Calculated properties

VMnCoPt [Pmmm, No. 47] / DFT (r2SCAN) / theoretical band gap E$_{g}$: 0.0 eV
BaCoO$_{2}$ [P3$_{1}$21, No. 152] / r²SCAN+U shifted to the HSE06 gap / direct absorption onset at α = 1 μm⁻¹: 3.49 eV / theoretical absorption onset relative to the band gap: 0.73 eV / direct absorption onset at α = 10 μm⁻¹: 3.94 eV / coefficient of direct absorption for 589 nm light: 0.00 per μm / ideal PCE at 0.5 μm absorber thickness (direct transitions only): 1.8 %